DFT-PBEsol run on (2×1) Si(001) with H termination everywhere else, band of the rock of SiH3 bonded to Si (2 modes per cell) at the reacting site after the step Si2H6(g) → Si2H5* + H* (at the two atoms of one dimer (bare Si and bare Si)), 2.4 nm² per periodic cell (remark: the product may have lower forms) finished: harmonic vibrational frequency (intensity-weighted average) = 479 cm⁻¹
PBE0-D3(BJ) on r²SCAN+rVV10 geometries run on densified amorphous SiO2, one Cl2 molecule, at one cell's lowest site, centred 2.48 Å from the nearest atom of the undisturbed glass, closest contact Cl to O 2.61 Å (remark: not checked against measurements; the glass is a bond-switching model; for the intact gas, which may also react with the glass) finished: gas insertion energy E_ins (w.r.t. the free gas, negative for binding) = 0.41 eV
LAK ΔSCF on r²SCAN geometries run on amorphous In-Ga-Zn oxide (In:Ga:Zn = 3:1:2), Zn atom (neighbours O at 1.85, 1.89 and 1.96 Å; nearest metal Zn at 2.98 Å; 2.19 Å from the defect) at an O vacancy (charge +2; the missing O was bonded to 1 In and 2 Zn; nearest metals Zn at 2.2 Å, In at 2.6 Å, Zn at 2.9 Å, Zn at 3.2 Å and In at 3.2 Å) (remark: not checked against measurements; a learned potential made the glass; without the cell's charged background, about 0.2 eV higher per unit of positive charge) finished: Zn 2p core-level binding energy shift relative to the Zn average in the defect-free film = 0.77 eV
HSE06 on r²SCAN geometries run on Mo interstitial in a-TiO2, most stable site in each amorphous cell, cell-averaged (remark: not checked against measurements; a learned potential made the glass) finished: (6+/5+) level relative to the valence band maximum = 2.64 eV
optB88-vdW//rev-vdW-DF2 run on elementary step NH3* → NH2* + H* at the Ni/Si-terminated (111) surface of NiSi (remark: not checked against measurements) finished: ΔE of reaction with adsorbates at infinite separation = -0.57 eV
HSE06 on r²SCAN geometries run on a-InGaZnO4 (low density, 5.24 g/cc), In atom (bonded to 6 O; to 7 O without the defect; 2.93 Å from the defect) at an O vacancy holding two H (charge +2; as one H on metal and a hydroxyl; the missing O was bonded to 2 In and 2 Zn; nearest metals In at 2.0 Å, In at 2.2 Å, Zn at 2.2 Å, Zn at 2.3 Å and Ga at 3.4 Å) (remark: such values missed their lab check, which had only other elements; a learned potential made the glass; the sign means little, as η is near 1) finished: ¹¹⁵In nuclear quadrupole coupling constant (C_Q) = 178 MHz
DFT-HSE06 run on wurtzite Al0.75Sc0.25N alloyed with Zn and Hf at 8.33% and 8.33% of the cation sites, respectively, zero stress, single Al28Sc12Hf4Zn4N48 SQS, monodomain state (remark: not checked against measurements) finished: elastic modulus C11 = 300 GPa, elastic modulus C12 = 145 GPa, elastic modulus C13 = 132 GPa, elastic modulus C33 = 204 GPa, elastic modulus C44 = 97 GPa
rev-vdW-DF2 run on complex of two neighboring same-plane S vacancies in a suspended monolayer of puckered SnS (remark: the same atoms are lower as another defect; one charge is never the lowest in HSE06 (negative U); such values missed their lab check) finished: (+/0) level relative to the valence band maximum = 0.51 eV, (+/0) level's depth below the conduction band minimum = 1.00 eV, (+1/0) charge transition level relative to the vacuum level = -4.28 eV
HSE06 (relaxed in HSE06) run on H interstitial in amorphous In-Ga-Zn-O (In:Ga:Zn = 1:2:1), 171-atom cell, configuration 5 (remark: a learned potential made the glass; the activation energy is too high, to judge by measurements; the highest saddle's energy is only estimated) finished: long-range E_m from the lowest-energy site in the +1 charge state = 1.16 eV
transition-state theory on optB88-vdW//r²SCAN+rVV10 run on bare tetragonal W2N(001), of the β-Mo2N type, reaction H2 → H* + H* (on the surface's metal atoms), 1.46 nm² cell, gas at 10 Pa (remark: r2SCAN+rVV10 missed its lab check on barriers; assumes that the H is carried off; its electronic state is in doubt; the adsorbed molecule has a nearly broken bond; the slab has a lower form) finished: log10 of the site-normalised net rate (s⁻¹) at 150 °C, parallel reactions not considered = 5.3, log10 of the site-normalised net rate (s⁻¹) at 250 °C, parallel reactions not considered = 5.2, log10 of the site-normalised net rate (s⁻¹) at 350 °C, parallel reactions not considered = 5.2, log10 of the site-normalised net rate (s⁻¹) at 450 °C, parallel reactions not considered = 5.1
HSE06 ΔSCF run on Si3N4/GaN structure with polar interfaces, Ga atom (bonded to 3 N at 1.94 to 2.09 Å and 1 Ga at 2.67 Å; 1.8 Å from the defect's centre; 0.7 Å into the GaN from the interface at the Ga face (0001) of GaN) at an N vacancy (charge -1; 1.4 Å into the GaN from the interface at the Ga face (0001) of GaN) in a stack (remark: atoms' shifts narrowly missed their lab check; one small model of the interface) finished: Ga 2p core-level shift (CLS) referenced to the same atom in the defect-free cell = -0.75 eV
rev-vdW-DF2//r²SCAN+rVV10 run on bare noncrystalline Al2O3, reaction Hf(MeCp)2Me(OMe) → Hf(MeCp)2(OMe)* + Me* (Hf(MeCp)2Me(OMe) = methoxo(methyl)bis(methylcyclopentadienyl)hafnium), in-plane cell area 1.11 nm² (remark: not checked against measurements; one patch of a glass that a learned potential made) finished: adsorbed-product state energy with respect to the isolated reactants = -2.57 eV
DFT-r2SCAN run on Si-doped monoclinic ZrO2 (P21/c, 12.5% of cation sites) with the dopants successively filling adjacent cation planes perpendicular to the a axis of the polar phase, relaxed lattice, Zr28Si4O64 simulation cell (remark: not checked against measurements) finished: mean electronic dielectric constant = 4.68
CCSD(T)//ωB97X-D3(BJ) run on gas-phase electron-impact dissociative ionization CHF2CN + e⁻ → CN⁺ + CHF2 + 2e⁻, parent molecule: difluoroacetonitrile finished: reaction threshold energy from thermochemistry at 0 K = 18.78 eV
rev-vdW-DF2 run on W2 cluster adsorbed on monolayer WSe2, unreacted on the surface (remark: the same calculation in r2SCAN+rVV10 missed its lab check; rests on an intact structure that is metastable against reacting with the surface) finished: energy of the heaped or upright form less the flat-lying form = 0.11 eV
PBEsol on r²SCAN+rVV10 geometries run on rutile TiO2, (111) film strained 50% of the way to the lattice of SnO2, space group Cc, the ideal rutile cell's axes a ≤ b (remark: not checked against measurements) finished: average Born effective charge of Ti along the a axis = 5.87 e, average Born effective charge of Ti along the b axis = 5.87 e, average Born effective charge of Ti along the c axis = 7.47 e, average Born effective charge of O along the a axis = -2.94 e, average Born effective charge of O along the b axis = -2.94 e, average Born effective charge of O along the c axis = -3.73 e
transition-state theory on ωB97M-V//r²SCAN+rVV10 run on amorphous Ta2O5 surface with an OH density of 4.7 nm⁻², reaction O-H* + MoO2Cl2 → O-MoOCl2(OH)* at a full inhibitor layer of trimethoxy(propyl)silane (bound by Si(nPr)(OMe)3 + H* → SiC5H13O2* + CH4O; 1.6 per nm²), 1.27 nm² supercell, gas pressure 10 Pa (remark: not checked against measurements; one patch of a glass that a learned potential made; the slab has a lower form; with estimated vibrations) finished: common logarithm of the forward reaction rate coefficient (per second, from the adsorbed state) at 400 °C = 2.0
r²SCAN+rVV10 run on hydrogenated a-SiCN containing 21 atom % H (Si46N32C26H28 supercell), one H2 molecule, bottleneck in one amorphous cell, ringed by 11 Si, 5 C and 6 N atoms, centred 1.87 Å from the closest atom of the unperturbed matrix, shortest contact d(H–H) = 1.88 Å (remark: not checked against measurements; the glass is a bond-switching model; for the intact gas, which may also react with the glass) finished: permeation barrier (highest point on the lowest-barrier path through the glass, relative to the free gas) = 0.23 eV, migration barrier from the lowest-energy site to the highest saddle point on the most favorable path through the glass = 0.39 eV, ZPE-corrected minus uncorrected permeation barrier = 0.11 eV
DFT-HSE06 run on m-zirconia, oxygen divacancy (Va(O)–Va(O)), charge -1, spin 1/2, on the O site with 4 Zr at a mean 2.21 Å and the O site with 4 Zr at a mean 2.21 Å, about Ci symmetry, nucleus: Zr with 6 O at 2.05 to 2.29 Å, 3.36 Å from the atom with the most spin, mean of 2 alike (remark: hardly checked against measurements for such a metal; much of the isotropic part may be the PAW potential's error; the isotropic part is numerically unsure by about 3 MHz; the orbital term is left out, and may be large; the isotropic part lacks core polarization) finished: ⁹¹Zr isotropic hyperfine coupling constant = 16.0 MHz
rev-vdW-DF2 run on pristine Mo(110), ordered monolayer of the thiol C12H26S (R-SH → RS* + ½ H2, R = dodecyl), packing density 4.09 molecules/nm², 2 per supercell (remark: this kind of calculation missed its lab check; such changes were mostly too negative) finished: work function shift relative to the uncoated surface = -1.94 eV
r²SCAN+rVV10//rev-vdW-DF2 run on surface reaction CH2N(ads) → CH2(ads) + N(ads) on C49-TiSi2(021) with Si termination (lattice parameters a < c < b) (remark: not checked against measurements) finished: ΔE of reaction with adsorbates at infinite separation = -0.70 eV
transition-state theory on optB88-vdW//r²SCAN+rVV10 (no better than guessing on published processes) run on bare Si(100), with buckled dimers (p(2×2)) versus amorphous SiO2 with 4.1 OH per nm², initial uptake of BCl3 with no inhibitor, precursor at 10 Pa (remark: r2SCAN+rVV10 missed its lab check on sticking probabilities; first steps on ideal surfaces, not a film's selectivity; one patch of a glass that a learned potential made; the limits are for a further step that takes 1 s or no time; the slab has a lower form; this approach missed its lab check on selectivity; uptake on bare Si may be too high) finished: lower bound on log10 of the ratio of the uptake rate on bare Si to that on SiO2 at 500 °C = -0.6, lower bound on log10 of the ratio of the uptake rate on bare Si to that on SiO2 at 600 °C = -1.9, upper bound on log₁₀[r_uptake(bare Si)/r_uptake(SiO2)] at T = 500 °C = 1.2, upper bound on log₁₀[r_uptake(bare Si)/r_uptake(SiO2)] at T = 600 °C = 1.5
LDA on r²SCAN+rVV10 geometries run on isolated slab with 6 metal-atom layers built from bulk P21/c Hf0.5Zr0.5O2 in the (-111) orientation, Hf and Zr in alternate planes, bare, doped with 2 Y for Hf and 1 O vacancy per 44 Å² cell, dopants in the outermost cation layer (remark: the same calculation in r2SCAN+rVV10 missed its lab check) finished: segregation energy relative to the middle of the film (negative = favorable) = -1.073 eV per Y
r²SCAN-D4//ωB97X-D3(BJ) run on gas-phase ion-pair formation e⁻ + SnMe2(OH) → SnMe2⁺ + OH⁻ + e⁻ (remark: not checked against measurements) finished: reaction threshold energy from thermochemistry at 0 K = 8.87 eV
r²SCAN+rVV10 run on polar Pca2₁ HfO2 with cation-site fractions of 3.12% Gd and 3.12% Nb, stress-free, Hf30GdNbO64 SQS supercell, one configuration (remark: not checked against measurements) finished: Hill-averaged bulk modulus = 223 GPa, Hill-averaged shear modulus = 118 GPa
r²SCAN+rVV10 run on perovskite cell of 4 SrTiO3 units with co-substitution of 1 Sr by La and 1 Ti by Al, lowest arrangement found, (111) film at -2% biaxial strain, space group P1, pseudocubic axes a ≤ b ≤ c (remark: not checked against measurements; for one orientation of the dopants) finished: unit-cell dimension a = 3.819 angstrom, unit-cell dimension b = 3.823 angstrom, lattice parameter c = 3.850 angstrom, V_cell/Z = 56.16 Å3, average inter-octahedral bond angle at the shared anions = 170.3 degrees, maximum deviation of the cell angles from 90° = 1.4 degrees
transition-state theory on optB88-vdW//r²SCAN+rVV10 run on bare W(110) surface, reaction HfCpCl3 → Hf(C5H5)Cl2* + Cl* (HfCpCl3 = trichloro(cyclopentadienyl)hafnium), 1.13 nm² supercell, gas pressure 10 Pa (remark: r2SCAN+rVV10 missed its lab check on sticking probabilities; an upper limit; no saddle was found; the adsorbed molecule has a nearly broken bond) finished: log10 of the site-normalised net rate (s⁻¹) at 150 °C, parallel reactions not considered = 4.1, log10 of the site-normalised net rate (s⁻¹) at 250 °C, parallel reactions not considered = 4.1, log10 of the site-normalised net rate (s⁻¹) at 350 °C, parallel reactions not considered = 4.1, log10 of the site-normalised net rate (s⁻¹) at 450 °C, parallel reactions not considered = 3.9
scalar-relativistic PBE0 run on an isolated pair of neutral F and Hg atoms, lowest electronic state found, relative to the separate atoms (remark: not checked against measurements) finished: potential energy of interaction with the atoms 2 Å apart = -1.473 eV
LAK on r²SCAN geometries run on amorphous multicomponent oxide with In, Ga and Zn cations in a mole ratio of 1:4:1, O atom (neighbours Ga at 1.89 Å (which has 4 O), Ga at 1.91 Å (5 O), Ga at 2.03 Å (4 O); 2.38 Å from the defect) at interstitial H (charge -1; as H on metal; nearest metals Zn at 1.6 Å, Ga at 1.8 Å, Ga at 2.7 Å, Ga at 3.4 Å and Ga at 3.4 Å) (remark: such values missed their lab check; a learned potential made the glass; usually not the lowest form at this charge) finished: ¹⁷O quadrupole coupling constant (C_Q) = 5.55 MHz, EFG tensor asymmetry = 0.43
PBEsol on HSE06 geometries run on HfO2/SiO2 gate stack on Si(110), O vacancy (charge 0; 1.6 Å into the amorphous SiO2 from the SiO2/HfO2 interface nearest the channel's upper face; nearest its centre are Si at 1.4 Å, Si at 1.4 Å and O at 2.1 Å) in a stack (remark: atoms' shifts narrowly missed their lab check; one small model of the interface) finished: defect-induced ΔE_B(Si 2p) (initial state, one atom 1.4 Å from the defect center, lower of 2 distinct values there) = -0.16 eV, defect-induced Si 2p core-level binding energy shift (initial-state approximation, single atom at 1.4 Å from the defect centre, higher-valued of 2 groups there) = -0.10 eV, defect-induced initial-state O 1s CLS of a single atom at 2.1 Å from the centre of the defect = 0.07 eV, defect-induced initial-state O 1s CLS of a single atom at 2.4 Å from the centre of the defect = 0.07 eV, defect-induced initial-state O 1s CLS of a single atom at 2.5 Å from the centre of the defect = -0.05 eV, change in O 1s binding energy on introducing the defect (initial-state model, 2-atom average at 2.6 Å from the defect centre) = -0.03 eV
PBEsol on r²SCAN geometries run on InAs [P63mc], slip by 1/3[2-1-10] on (0001), in the shuffle set (remark: not checked against measurements) finished: unstable stacking fault energy γ_usf with in-plane relaxation also allowed = 670 mJ/m²
transition-state theory on ωB97M-V//r²SCAN+rVV10 run on amorphous HfO2 surface with an OH density of 6.7 nm⁻², HfI4 adsorbed on a full inhibitor layer of butylphosphonic acid (bound by BuPO3H2 + OH* → PC4H10O3* + H2O; 3.3 per nm²), less one molecule per cell,, 1.19 nm² supercell, gas pressure 10 Pa (remark: not checked against measurements; one patch of a glass that a learned potential made; with estimated vibrations) finished: log10 θ_eq of the intact molecule at 250 °C, neglecting reactions = 0.0